compound & case & method & remark & thermochemical reaction threshold ΔE(0 K) [eV] \\
\hline
ionizing electron–InH₂(NH₃) collision producing InH₂ + NH₃⁺ + 2e in the gas phase & - & r²SCAN-D4//ωB97X-D3(BJ) & not checked against measurements & 10.56 \\
gas-phase dissociative electron attachment e⁻ + BCl2(NEt2) → BCl2 + NEt2⁻ & - & ωB97M-V//ωB97X-D3(BJ) & not checked against measurements & 4.76 \\
gas-phase dissociative electron attachment e⁻ + n-C3F7OCF=CF2 → CF3CF2CFOCFCF2 + F⁻ & parent molecule: perfluoro(propyl vinyl ether) & ωB97M-V//ωB97X-D3(BJ) & not checked against measurements & 1.86 \\
the gas-phase dissociative electron attachment e⁻ + CF3CH2OH → CF2CH2OH + F⁻ & parent molecule: 2,2,2-trifluoroethanol & PBE0-D3(BJ)//ωB97X-D3(BJ) & not checked against measurements & 2.04 \\
the gas-phase dissociative ionization e⁻ + PbS2 → PbS⁺ + S + 2 e⁻ & - & ωB97M-V//ωB97X-D3(BJ) & not checked against measurements & 10.52 \\
gas-phase DEA reaction MoClI + e⁻ → MoCl + I⁻ & - & B2GP-PLYP-D3(BJ)//ωB97X-D3(BJ) & not checked against measurements & -0.16 \\
the gas-phase ion-pair formation e⁻ + CF3CF2CHF2 → CF3CF2CHF⁺ + F⁻ + e⁻ & parent molecule: 1,1,1,2,2,3,3-heptafluoropropane & PBE0-D3(BJ)//ωB97X-D3(BJ) & not checked against measurements & 11.22 \\
gas-phase dissociative electron attachment e⁻ + SiCl2(OiPr) → SiCl2 + OiPr⁻ & - & CCSD(T)//ωB97X-D3(BJ) & not checked against measurements & 1.34 \\
dipolar dissociation (DD) channel e⁻ + GaFCl → F⁻ + [GaCl]⁺ + e⁻ (gas phase) & - & PBE0-D3(BJ)//ωB97X-D3(BJ) & not checked against measurements & 9.65 \\
MoCl⁺ + OH + 2e⁻ channel in electron ionization of gas-phase MoCl(OH) & - & r²SCAN-D4//ωB97X-D3(BJ) & not checked against measurements & 12.31 \\
the gas-phase dissociative ionization e⁻ + CoF2 → CoF + F⁺ + 2 e⁻ & - & ωB97M-V//ωB97X-D3(BJ) & not checked against measurements; a ground state's spin is unsure; spin-contaminated & 22.68 \\
gas-phase dissociative electron attachment e⁻ + SbMe2(SMe) → SbMe2⁻ + SMe & - & B2GP-PLYP-D3(BJ)//ωB97X-D3(BJ) & not checked against measurements & 1.73 \\
the gas-phase ion-pair formation e⁻ + CH2=CF → CH2C⁺ + F⁻ + e⁻ & parent molecule: 1-fluorovinyl radical & ωB97M-V//ωB97X-D3(BJ) & not checked against measurements & 11.68 \\
dipolar dissociation (DD) channel e⁻ + MnF₂ → F⁻ + [MnF]⁺ + e⁻ (gas phase) & - & PBE0-D3(BJ)//ωB97X-D3(BJ) & not checked against measurements & 10.25 \\
gas-phase ion-pair formation e⁻ + WO2(OEt)2 → WO2(OEt)⁻ + OEt⁺ (rearranged) + e⁻ & - & ωB97M-V//ωB97X-D3(BJ) & not checked against measurements & 8.71 \\
the gas-phase ion-pair formation e⁻ + SnH2I2 → SnH2I⁺ + I⁻ + e⁻ & - & PBE0-D3(BJ)//ωB97X-D3(BJ) & not checked against measurements & 7.25 \\
dipolar dissociation (DD) channel e⁻ + SnOCl → O⁻ + [SnCl]⁺ + e⁻ (gas phase) & - & ωB97M-V//ωB97X-D3(BJ) & not checked against measurements & 9.06 \\
the gas-phase ion-pair formation e⁻ + PdH2 → PdH⁺ + H⁻ + e⁻ & - & B2GP-PLYP-D3(BJ)//ωB97X-D3(BJ) & not checked against measurements; a species has a lower, rearranged form & 9.16 \\
gas-phase dissociative ionization e⁻ + SiEt(NMe2) → SiEt⁺ + NMe2 + 2 e⁻ & - & ωB97M-V//ωB97X-D3(BJ) & not checked against measurements & 10.61 \\
gas-phase ion-pair formation e⁻ + Ga(OMe)3 → Ga(OMe)2⁻ + OCH3⁺ (rearranged) + e⁻ & - & PBE0-D3(BJ)//ωB97X-D3(BJ) & not checked against measurements & 8.71 \\
the gas-phase dissociative electron attachment e⁻ + IrCp(cod) → Ir(cod)⁻ + Cp & cod: 1,5-cyclooctadiene & B2GP-PLYP-D3(BJ)//ωB97X-D3(BJ) & not checked against measurements & 4.79 \\
the gas-phase dissociative ionization e⁻ + IF6 → IF5⁺ + F + 2 e⁻ & - & B2GP-PLYP-D3(BJ)//ωB97X-D3(BJ) & not checked against measurements & 13.63 \\
the gas-phase dissociative electron attachment e⁻ + SiH3(OSiMe3) → SiH3 + OSiMe3⁻ & - & r²SCAN-D4//ωB97X-D3(BJ) & not checked against measurements & 2.39 \\
e + CFClBr₂ → Br + CFClBr+ + 2e (dissociative ionization, gas phase) & - & PBE0-D3(BJ)//ωB97X-D3(BJ) & - & 10.55 \\
Ir(CO)₂⁺ + CO + 2e⁻ channel in electron ionization of gas-phase Ir(CO)₃ & - & PBE0-D3(BJ)//ωB97X-D3(BJ) & not checked against measurements; a ground state's spin is unsure & 10.08 \\
gas-phase DEA reaction AlH₂(OH₂) + e⁻ → AlH(OH₂) + H⁻ & - & B2GP-PLYP-D3(BJ)//ωB97X-D3(BJ) & not checked against measurements; a structure keeps a stray imaginary mode & 1.77 \\
gas-phase ion-pair formation e⁻ + SiH2Et2 → SiH2Et⁻ + C2H5⁺ + e⁻ & - & ωB97M-V//ωB97X-D3(BJ) & not checked against measurements & 10.42 \\
gas-phase DEA reaction VO₂F + e⁻ → VOF + O⁻ & - & r²SCAN-D4//ωB97X-D3(BJ) & not checked against measurements & 4.64 \\
electron attachment to an isolated WCl(OH) molecule with dissociation into neutral WCl and the OH⁻ anion & - & PBE0-D3(BJ)//ωB97X-D3(BJ) & not checked against measurements; a ground state's spin is unsure & 3.15 \\
gas-phase dissociative electron attachment e⁻ + GaMe(iPr) → Ga(iPr) + CH3⁻ & - & r²SCAN-D4//ωB97X-D3(BJ) & not checked against measurements & 1.62 \\
the gas-phase dissociative electron attachment e⁻ + BMe3 → BMe2⁻ + CH3 & - & ωB97M-V//ωB97X-D3(BJ) & not checked against measurements & 4.43 \\
the gas-phase dissociative electron attachment e⁻ + Mo(NtBu)(OH)2 → Mo(OH)2⁻ + NtBu & - & r²SCAN-D4//ωB97X-D3(BJ) & not checked against measurements; a ground state's spin is unsure & 4.12 \\